Computed values

* BaMgLaBiO$_5$ (Imm2): DFT (PBEsol) E$_f$ -2.54 eV/atom
* Y$_4$ScGa$_3$C$_4$O$_4$ (Pm): DFT (PBEsol) hole eff. mass (directional harmonic avg.) 0.576 m0, excess enthalpy over a mechanical mixture of R$\bar{3}$m YScCO and R$\bar{3}$m YGaCO 10.87 meV/atom